First-principles data

| crystal | space group | case | method | result |
|---|---|---|---|---|
| C24H56BiI9N4 | P-1 | +1.5% uniaxial strain along [010] | HISS | average electron effective mass 4.50 m₀ |
| Al₅In₂P₃As₄ | R3m | at a pressure of 3 GPa | DFT (LDA) | calculated smallest valence-to-conduction band gap at the same k-point 1.150 eV |
| Mg4Mo3WN8 | Imm2 | -2% biaxial strain in the (001) plane | DFT-r2SCAN | cell length a 2.854 angstrom; b-axis lattice constant 20.64 angstrom; cell length c 5.091 angstrom; mass per unit volume 7.543 g/cm^3; avg. NN distance r_NN 2.100 angstrom; smallest first-neighbour distance of nitrogen 2.095 angstrom |
| Co3Al3Si | R-3m | - | PET-OMat-S (machine-learned potential) | elastic stiffness constant C44 76.53 GPa; VRH Poisson's ratio 0.271; longitudinal acoustic velocity (polycrystalline average) 7.163 km/s; transverse acoustic velocity v_T in polycrystalline form 4.014 km/s; Debye characteristic temperature from elastic data 570.5 K |